DFT results

At the PET-OMat-S (machine-learned potential) level, V2RuNi3 (space group P4/mmm) shows a G_Hill of 87.31 GPa, a Young's modulus E in the Hill approximation of 229.5 GPa, an elastic stiffness coefficient c11 of 330.5 GPa, an elastic stiffness coefficient c12 of 128.0 GPa, an elastic stiffness coefficient c13 of 158.8 GPa and an elastic stiffness coefficient c33 of 300.6 GPa.
At the DFT-PBEsol level, cubic Pd7Cd (space group #225) shows a G_Hill of 52.82 GPa, a Young's modulus E in the Hill approximation of 144.8 GPa, an elastic stiffness coefficient c11 of 226.5 GPa, an elastic stiffness coefficient c12 of 166.2 GPa, an elastic stiffness coefficient c44 of 76.85 GPa and a Poisson's ratio (Hill) of 0.370.
According to SevenNet-l3i5 (machine-learned potential), trigonal PtCu5Al4 (space group #156) has a G_Hill of 39.19 GPa, a Young's modulus E in the Hill approximation of 106.5 GPa, an elastic stiffness coefficient c11 of 196.7 GPa, an elastic stiffness coefficient c12 of 121.6 GPa, an elastic stiffness coefficient c13 of 88.64 GPa and an elastic stiffness coefficient c33 of 161.8 GPa.
At the PET-OMat-S (machine-learned potential) level, trigonal RuCo2NiSi2 (space group #156) shows a G_Hill of 50.21 GPa, a Young's modulus E in the Hill approximation of 140.2 GPa, an elastic stiffness coefficient c11 of 331.2 GPa, an elastic stiffness coefficient c12 of 217.0 GPa, an elastic stiffness coefficient c13 of 134.5 GPa and an elastic stiffness coefficient c33 of 390.6 GPa.
At the PET-OMat-S (machine-learned potential) level, rhombohedral Ta5C3As2 (space group #166) shows a G_Hill of 131.3 GPa, a Young's modulus E in the Hill approximation of 330.4 GPa, an elastic stiffness coefficient c11 of 360.9 GPa, an elastic stiffness coefficient c12 of 113.2 GPa, an elastic stiffness coefficient c13 of 181.3 GPa and an elastic stiffness coefficient c33 of 396.7 GPa.
According to SevenNet-0 (machine-learned potential), orthorhombic ZrNiSi2 (space group #31) has a G_Hill of 44.63 GPa, a Young's modulus E in the Hill approximation of 121.6 GPa, a Poisson's ratio (Hill) of 0.363, an aggregate compressional wave velocity VP of 5.911 km s⁻¹, a transverse elastic wave velocity in the polycrystal of 2.744 km s⁻¹ and a Debye temperature from elastic wave velocities of 377.9 K.
According to PET-OMat-S (machine-learned potential), PbSi4C5 (space group Cm) has a G_Hill of 149.2 GPa, a Young's modulus E in the Hill approximation of 349.3 GPa, a Poisson's ratio (Hill) of 0.170, an aggregate compressional wave velocity VP of 8.382 km s⁻¹, a transverse elastic wave velocity in the polycrystal of 5.283 km s⁻¹ and a Debye temperature from elastic wave velocities of 760.6 K.
According to EAM (force field), hexagonal Pt5Au (space group #189) has a G_Hill of 51.30 GPa, a Young's modulus E in the Hill approximation of 144.3 GPa, an elastic stiffness coefficient c11 of 357.7 GPa, an elastic stiffness coefficient c12 of 239.9 GPa, an elastic stiffness coefficient c13 of 195.2 GPa and an elastic stiffness coefficient c33 of 339.5 GPa.